the transition state of the gas-phase protolysis GeCl2I2 + HI → GeClI3 + HCl, singlet path | ωB97X-D3(BJ) | Ge-Cl distance (breaking bond) 2.40 Å | Ge-Cl Mayer bond order (breaking bond) 0.59 | H-I distance (breaking bond) 1.98 Å | H-I Mayer bond order (breaking bond) 0.37 | Ge-I distance (forming bond) 2.85 Å | Ge-I Mayer bond order (forming bond) 0.63
amorphous indium gallium zinc oxide with an atomic ratio of In:Ga:Zn = 1:1:4, O atom (bonded to 3 In; 3.98 Å from the defect) at interstitial H (charge +1; as a hydroxyl; nearest metals Zn at 2.4 Å, Zn at 2.5 Å, Zn at 2.5 Å, Zn at 2.7 Å and In at 3.2 Å) | DFT-r2SCAN (remark: such values missed their lab check; a learned potential made the glass) | quadrupole coupling C_Q of ¹⁷O 3.90 MHz | field-gradient asymmetry η 0.43
gas-phase reaction TiI4 + HBr → TiBrI3 + HI | transition-state theory with Eckart tunneling on ωB97M-V//ωB97X-D3(BJ) (remark: this method missed its lab check on rates) | log10 of the reaction probability per collision (100 °C, high-pressure limit) -11.2 | log10 of the reaction probability per collision (200 °C, high-pressure limit) -9.4 | log10 of the reaction probability per collision (300 °C, high-pressure limit) -8.2 | log10 of the reaction probability per collision (400 °C, high-pressure limit) -7.3
wurtzite AlN [P63mc, no. 186], lithium–gallium defect pair (Li_Al–Ga_Al), charge +1, spin 3/2, about Cs symmetry, nucleus: Al with 4 N at 1.87 to 1.90 Å, 1.9 Å from the atom with the most spin, mean of 2 alike | DFT-HSE06 (remark: the isotropic part lacks core polarization) | principal ²⁷Al hyperfine value (smallest in size) -8.27 MHz | principal ²⁷Al hyperfine value (middle in size) -9.40 MHz | principal ²⁷Al hyperfine value (largest in size) -9.53 MHz
shorted metal-ferroelectric-metal structure of Pca2_1 Hf0.5Zr0.5O2(001) with W(110) as top and bottom electrodes, 8 cation planes thick, ordered alloy, bcc W strained to fit the film, abrupt single-domain model, polarization relative to cubic fluorite, Ti replacing the metal in the top electrode's first plane, P pointing away from the top interface | RPBE on r2SCAN+rVV10 geometries (remark: not checked against measurements) | out-of-plane electric field in the film (negative if it opposes the polarization) 4.7 MV/cm
gas-phase dissociative electron attachment e⁻ + SnEt2Cl → SnEtCl + C2H5⁻ | CCSD(T)//ωB97X-D3(BJ) (remark: not checked against measurements) | thermochemical threshold energy at 0 K 1.48 eV
clean (-111)-oriented monoclinic ZrO2 surface, Zr atom (bonded to 4 N, and to 2 O of the surface) of intact adsorbed Zr(NEtMe)4, adsorption density 0.75 nm⁻² | r2SCAN on r2SCAN+rVV10 geometries | Bader charge of Zr (ground state) 2.48 e | Bader charge of Zr (with the core hole, counting its charge) 2.42 e | adsorbate's gain of Bader electrons with the core hole (which overstates the charge transfer) 0.29
Mo(110) slab with a p(2×1) array of O adatoms in threefold-coordinated hollows (½ monolayer), Hf atom (bonded to 10 C and 2 Cl, and to O of the surface) of intact adsorbed HfCp2Cl2, adsorption density 0.89 nm⁻² | r2SCAN ΔSCF on r2SCAN+rVV10 geometries (remark: its lab check passed, but had no case like this; its calibration, in a metal, may not carry over; less sure for a transition metal in a compound) | core-level Hf 4f7/2 binding energy (from the Fermi level, calibrated to one measured line) 16.86 eV
amorphous Ta2O5 with 4.7 OH per nm², reaction O-H* + O-Ti(OiPr)3* → (O)2Ti(OiPr)2* + iPrOH (later ligand exchange; following O-H* + Ti(OiPr)4 → O-Ti(OiPr)3* + iPrOH; the grafted Ti is bonded to two O and one OH of the surface), 1.27 nm² cell | transition-state theory on RPBE//r2SCAN+rVV10 (remark: r2SCAN+rVV10 missed its lab check on barriers; one patch of a glass that a learned potential made; the products lie above the transition state) | log10 of the rate constant of crossing the barrier in s⁻¹ (from the start of the path, 100 °C) 10.0 | log10 of the rate constant of crossing the barrier in s⁻¹ (from the start of the path, 200 °C) 10.5 | log10 of the rate constant of crossing the barrier in s⁻¹ (from the start of the path, 300 °C) 10.9 | log10 of the rate constant of crossing the barrier in s⁻¹ (from the start of the path, 400 °C) 11.1
aqueous reduction [WOCl2(OH)(H2O)2] + H⁺ + e⁻ → [WCl2(OH)2(H2O)2] | ωB97M-V/C-PCM//B3LYP-D4 with no outer waters (remark: the same calculation in ωB97M-V/SMD missed its lab check) | standard reduction potential vs SHE -0.42 V
amorphous indium zinc oxide with an atomic In:Zn ratio of 1:1, O atom (bonded to 4 In; 3.60 Å from the defect) at interstitial H (charge -1; as a hydroxyl; nearest metals In at 2.6 Å, In at 2.7 Å, In at 3.2 Å, In at 3.2 Å and In at 3.4 Å) | HSE06 on r2SCAN geometries (remark: such values missed their lab check; a learned potential made the glass; it may ionize in a larger cell; metals trap two of the electrons, and in HSE06 such forms are almost never as stable as charge +1) | quadrupole coupling C_Q of ¹⁷O 3.67 MHz
TaN [P-62m, no. 189], copper substituting for tantalum, most stable of the symmetry-inequivalent sites | DFT-r2SCAN | Bader charge of Cu 0.50 e | magnetic moment of Cu 0 μB | relaxation volume -2.1 Å³ | shortest Cu-N distance 2.03 Å
P diffusion along the (20-21)[1-210] symmetric tilt grain boundary in hcp Ru | DFT-r2SCAN (remark: this method missed its lab check) | migration barrier of the pair of substitutional P and a vacancy on Ru sites (along [1-210]) 1.30 eV | migration barrier of the pair of substitutional P and a vacancy on Ru sites (along [10-1-4]) 2.84 eV | migration barrier of the P interstitial or interstitialcy (along [1-210]) 1.24 eV | migration barrier of the P interstitial or interstitialcy (along [10-1-4]) 3.67 eV
CuAl2 [I4/mcm, no. 140], freestanding (100) thin film (t = 0.8 nm), atomic layers: 8, termination: Al on both faces, as-cut spacing to next Al layer: 1.09 Å, adsorbate: ordered Cl on top face, coverage: 3.5 atoms/nm² | DFT-r2SCAN (remark: not checked against measurements) | adsorption energy per Cl atom (against ½ Cl2, negative if bound, without zero-point energy) -2.52 eV
amorphous In-Ga oxide (In:Ga = 2:1), In atom (bonded to 5 O; 3.88 Å from the defect) at an O vacancy (charge +2; the missing O was bonded to 2 In and 1 Ga; nearest metals Ga at 2.0 Å, In at 2.0 Å, In at 2.5 Å, In at 3.4 Å and In at 3.4 Å) | HSE06 on r2SCAN geometries (remark: such values missed their lab check, which had only other elements; a learned potential made the glass) | quadrupole coupling C_Q of ¹¹⁵In 343 MHz
amorphous gallium zinc oxide with an atomic Ga:Zn ratio of 2:1, O atom (bonded to 2 Ga and 1 Zn; 3.54 Å from the defect) at interstitial H (charge -1; as H on metal; nearest metals Ga at 1.6 Å, Ga at 3.3 Å, Ga at 3.4 Å, Ga at 3.5 Å and Ga at 3.5 Å) | DFT-r2SCAN (remark: not checked against measurements; a learned potential made the glass; usually not the lowest form at this charge; without the cell's charged background, about 0.2 eV higher per unit of positive charge; with the core hole its sign may differ) | initial-state O 1s binding-energy shift (relative to its element's mean in the defect-free film) 0.43 eV | initial-state O 1s binding-energy shift (relative to the same atom without the defect) -0.45 eV